According to HSE06 hybrid DFT, Y<sub>2</sub>PdAs<sub>2</sub>(11-20) [P6<sub>3</sub>mc] (6.4 Å film) (remark: doubtful: this k-mesh is coarse for a metal) has an ionization potential (IP) of 4.11 eV. At the HISS+SOC level, ScAgSe<sub>2</sub>(100) [P2<sub>1</sub>2<sub>1</sub>2<sub>1</sub>] (7.9 Å film) shows an ionization potential (IP) of 6.45 eV. At the HSE06 hybrid DFT level, RbAuTe(11-20) [P6<sub>3</sub>/mmc] (9.4 Å film) shows an ionization potential (IP) of 4.75 eV. At the MS-B86bl level, a two-dimensional crystal of ordered InSe<sub>0.5</sub>S<sub>0.5</sub> [P6<sub>3</sub>mc] (1 layer) (remark: doubtful) shows an ionization potential (IP) of 6.21 eV. According to GGA-PBEsol, the (010) surface of HgSnS [P21/m] (6.0 Å film) (remark: doubtful) has an ionization potential (IP) of 4.96 eV. According to DFT-LDA, a sheet of NaH3O2 [Pbca] (1 layer) has an ionization potential (IP) of 5.95 eV. According to optB86b-vdW, the (11-20) surface of Y2CN2O2 [P-3m1] (5.5 Å film) has an ionization potential (IP) of 4.59 eV. At the GGA-PBEsol level, In<sub>3</sub>PSb<sub>2</sub>(010) [Cm] (6.7 Å film) shows an ionization potential (IP) of 4.66 eV. According to HSE06 hybrid DFT, Pb<sub>4</sub>SnSe<sub>2</sub>Te<sub>3</sub>(100) [I4mm] (8.9 Å film) has an ionization potential (IP) of 4.75 eV. At the TASK level, a two-dimensional crystal of ordered BiSbSe<sub>1.5</sub>Te<sub>1.5</sub> shows an ionization potential (IP) of 5.44 eV. At the r2SCAN+D3(BJ)-ATM level, a neutral vacant platinum site (Va<sub>Pt</sub>) in a sheet of Ge<sub>2</sub>PtS<sub>2</sub>Te<sub>2</sub> (35-atom cell) shows an ionization potential (IP) of 5.96 eV. Experiment gives Te (P3121) an ionisation energy of 4.9 eV (sum of gap and electron affinity). According to GGA-PBEsol, tellurium(010) [P2<sub>1</sub>2<sub>1</sub>2<sub>1</sub>] (4.2 Å film) has an ionization potential (IP) of 4.82 eV. According to HSE06 hybrid DFT, a (110)-oriented surface of caesium hexachloroosmate(IV) [Fm-3m] (10.8 Å film) (remark: doubtful: this k-mesh is coarse for a metal) has an ionization potential (IP) of 6.26 eV. According to r2SCAN meta-GGA, Cs<sub>2</sub>PdH<sub>4</sub>(100) [P4<sub>2</sub>/mnm] (12.2 Å film) has an ionization potential (IP) of 4.20 eV. According to r2SCAN meta-GGA, a two-dimensional crystal of Mg<sub>2</sub>MnI<sub>6</sub> has an ionization potential (IP) of 6.33 eV. At the DFT-LDA level, trigonal potassium hexahydridosilicate(11-20) (10.6 Å film) shows an ionization potential (IP) of 3.70 eV.